Simulation summary

Compound; Space group; Method; Static k value
monoclinic FeTlS2; C2/m, No. 12; r2SCAN and HSE06; 23.1
cubic barium iron niobate; Fm-3m, No. 225; r2SCAN+U and HSE06; 64.5